First-principles data

- orthorhombic K₅NaO₂Cl₂ (space group No. 38): r²SCAN+rVV10, an upper bound E_nonpolar − E_polar 8.2 meV/atom, polarization switching barrier 8.2 meV/atom
- monoclinic CsAcGeTe₄ (space group No. 4): r²SCAN+rVV10 E_nonpolar − E_polar 5.9 meV/atom, polarization switching barrier 5.9 meV/atom